3R-ScCuO2, substitutional Ca on the Sc site (Ca_Sc), 1 out of 7 | r2SCAN+D3(BJ) | net spin moment of the cell 1 μB | largest spin moment on one atom 0.136 μB
ScZn2BiO6 [R3], neutral O vacancy (V_O) (site 2 of 2), 40-atom supercell, referenced to the pure elements | r2SCAN+rVV10 | defect formation energy 2.80 eV
kotulskite (PdTe) [P63/mmc], Na substituting for Pd, 1 in 16 | optB88-vdW | density of states within about 0.4 eV of the Fermi level 0.521 states/eV per atom
NbIr3 [Pm-3m], substitutional Li on the Nb site (Li_Nb), 1 out of 8 | r²SCAN (remark: doubtful) | substitution energy 2.33 eV
MnFeCo3Ni3 [C2/m] | r²SCAN | density of states within about 0.4 eV of the Fermi level 0.672 states/eV per atom | spin polarisation near the Fermi level -54.77 % | largest spin moment on one atom 3.490 μB
Pt3Ni [Pmmm], (110) surface plane, 8.8 Å slab | WC | net moment 0.37 μB per atom
SrAuP [P-6m2] | PBEsol | elastic Debye temperature 259.9 K
Sc2SbSe [Pmmn] | PET-MAD-S 1.6 (machine-learned potential) (remark: without LO-TO splitting) | top optical phonon 281 cm⁻¹
CaPd3Au2 [R-3m] | SCAN+rVV10 (remark: doubtful: it includes the strain energy of another functional's geometry) | energy of formation -0.40 eV per atom
BeO [F-43m], (110) surface, 10.8 Å film | PBEsol | electron affinity 1.43 eV [experiment: BeO (P63mc): electron affinity = 1.5 eV]
AgAlSiTe4 [I-4], neutral Te-on-Ag antisite, 35-atom cell | r2SCAN+rVV10 | net spin moment of the cell 1 μB | largest spin moment on one atom 0.345 μB
Zr3Te [P4/mmm], (110) surface plane, 5.2 Å slab | PBEsol | density of states within about 0.2 eV of the Fermi level 1.530 states/eV per atom
TaCoAl2 [P4/mmm], neutral Al on the Co site (Al_Co), 32-atom supercell, referenced to the pure elements | r²SCAN | defect formation energy 1.49 eV
ScTiGe4, (010) slab, approximately 9 Å thick, indexed in the ordered unit cell, with Lu on the outermost Sc sites | PBEsol | density of states within about 0.2 eV of the Fermi level 0.621 states/eV per atom
SrLaGe4 [I-4m2], (100) surface, 6.7 Å film | HSE06 | density of states within about 0.2 eV of the Fermi level 0.378 states/eV per atom
CaAl2O4 [P21/m], substitutional Be on the Al site (Be_Al) (site 2 of 2), 1 out of 8 | HSE06 | calculated widest gap near the Fermi level 6.402 eV | calculated gap between filled and empty levels 0.000 eV | largest spin moment on one atom 0.390 μB